{"compound": "Ba3Sn2O7 (barium tin oxide)", "space_group": "I4/mmm", "method": "r2SCAN", "bulk modulus K [GPa]": 125}